Computed values

ZB GaAs, Sn_Ga–V_Ga, charge 0, spin 1, about Cs symmetry, nucleus: As with 4 Ga at 2.45 to 2.48 Å, 6.84 Å from the atom with the most spin, mean of 2 alike | DD-PBE0 on HSE06 geometries (remark: probably depends on the cell's size; the isotropic part lacks core polarization) | isotropic ⁷⁵As hyperfine coupling a: 4.50 MHz | axial ⁷⁵As hyperfine coupling b (A∥ = a + 2b): 8.35 MHz